Crystal, Space group, System, Functional, Length of lattice vector a [Å], Lattice parameter b [Å], Unit-cell parameter c [Å], Crystal density [g/cm^3], Mean distance to the closest neighbouring atom [Å], Shortest Si–X distance (X in the first shell) [Å]
PtNi3GeSi3, #6, +2.4% biaxial strain in the (001) plane, PBE, 5.477, 3.536, 5.662, 7.998, 2.353, 2.293